DFT results

gas-phase dissociation CF3CH=CHF → CF3 + CHF=CH, parent molecule: (E)-1,3,3,3-tetrafluoropropene by B2GP-PLYP-D3(BJ)//ωB97X-D3(BJ) (remark: not checked against measurements) => bond dissociation energy at 0 K 4.70 eV
gas-phase dissociation Al(C5Me5)Me2 → Al(C5Me5)Me + CH3 by ωB97M-V//ωB97X-D3(BJ) (remark: not checked against measurements) => bond dissociation energy at 0 K 3.39 eV
dissociation of RhOCl into RhCl and O in the gas phase by r2SCAN-D4//ωB97X-D3(BJ) (remark: not checked against measurements) => bond dissociation energy at 0 K 4.32 eV
the gas-phase dissociation SeH(NEtMe) → Se(NEtMe) + H by B2GP-PLYP-D3(BJ)//ωB97X-D3(BJ) (remark: not checked against measurements) => bond dissociation energy at 0 K 2.61 eV